HSE gives Ag4SiGeS6 in P1 (+1% uniaxial strain along [100]) a calculated band gap of 2.0 eV. r²SCAN gives Pd5Sn in C2/m a calculated band gap of 0.0 eV. PBEsol+DMFT predicts that Sr₂ScRuO₆ in C2/m has a calculated band gap of 1.1 eV. HSE06+D3(BJ) predicts that C$_6$Br$_3$F$_3$ in C2/c has a calculated band gap of 4.1 eV. HSE gives tetrapalladium sulfide in P$\bar{4}$2$_1$c a calculated band gap of 0.0 eV. PBEsol+DMFT predicts that V$_2$Mo$_3$ in R$\bar{3}$m has a calculated band gap of 0.0 eV. AM05 predicts that Co$_2$PdFe$_9$ in P4/mmm has a calculated band gap of 0.0 eV. vdW-DF-cx gives ZrNb$_2$Ti$_3$Ge$_2$Si in Amm2 (-1.2% biaxial strain parallel to (010)) a calculated band gap of 0.0 eV.